{"formula": "HfPdZn2", "sg": "F-43m", "xc": "r2SCAN meta-GGA", "electrons per atom (filled shells, Hf 5d)": 3.7, "band centre from the Fermi level (filled shells, Hf 5d) [eV]": -2.33, "electrons per atom (filled shells, Pd 4d)": 9.3, "band centre from the Fermi level (filled shells, Pd 4d) [eV]": -3.63, "electrons per atom (filled shells, Zn 3d)": 9.9, "band centre from the Fermi level (filled shells, Zn 3d) [eV]": -7.44}
{"formula": "Ca2Pd6Sb3", "sg": "P-62m", "xc": "r2SCAN meta-GGA", "electrons per atom (filled shells, Pd 4d)": 9.4, "band centre from the Fermi level (filled shells, Pd 4d) [eV]": -2.94, "electrons per atom (filled shells, Sb 5s)": 1.6, "band centre from the Fermi level (filled shells, Sb 5s) [eV]": -10.10, "electrons per atom (filled shells, Sb 5p)": 3.7, "band centre from the Fermi level (filled shells, Sb 5p) [eV]": -3.59}
{"formula": "Mg2In2Ga15", "sg": "R-3m", "xc": "r2SCAN meta-GGA", "electrons per atom (filled shells, In 5s)": 1.3, "band centre from the Fermi level (filled shells, In 5s) [eV]": -4.07, "electrons per atom (filled shells, In 5p)": 1.4, "band centre from the Fermi level (filled shells, In 5p) [eV]": -3.64, "electrons per atom (filled shells, Ga 4s)": 1.2, "band centre from the Fermi level (filled shells, Ga 4s) [eV]": -5.79}
{"formula": "KLaSiS4", "sg": "P21", "xc": "r2SCAN+rVV10", "electrons per atom (filled shells, S 3p)": 4.8, "band centre from the valence band top (filled shells, S 3p) [eV]": -1.81}
{"formula": "PdSeO3", "sg": "Pnma", "xc": "r2SCAN meta-GGA", "electrons per atom (filled shells, Pd 4d)": 8.5, "band centre from the valence band top (filled shells, Pd 4d) [eV]": -1.68, "electrons per atom (filled shells, Se 4p)": 2.1, "band centre from the valence band top (filled shells, Se 4p) [eV]": -5.74, "electrons per atom (filled shells, O 2p)": 4.7, "band centre from the valence band top (filled shells, O 2p) [eV]": -4.08}
{"formula": "CeYbPo3", "sg": "Cmcm", "xc": "r2SCAN+rVV10", "electrons per atom (filled shells, Yb 4f)": 13.5, "band centre from the Fermi level (filled shells, Yb 4f) [eV]": -0.86, "electrons per atom (filled shells, Po 6p)": 4.4, "band centre from the Fermi level (filled shells, Po 6p) [eV]": -1.93}
{"formula": "NpPO4", "sg": "P21/c", "xc": "r2SCAN+U", "electrons per atom (filled shells, O 2p)": 4.9, "band centre from the valence band top (filled shells, O 2p) [eV]": -5.23}
{"formula": "ScHfPd2", "sg": "P4/mmm", "xc": "r2SCAN meta-GGA", "electrons per atom (filled shells, Sc 3d)": 1.7, "band centre from the Fermi level (filled shells, Sc 3d) [eV]": -2.54, "electrons per atom (filled shells, Hf 5d)": 2.9, "band centre from the Fermi level (filled shells, Hf 5d) [eV]": -2.71, "electrons per atom (filled shells, Pd 4d)": 9.2, "band centre from the Fermi level (filled shells, Pd 4d) [eV]": -3.91}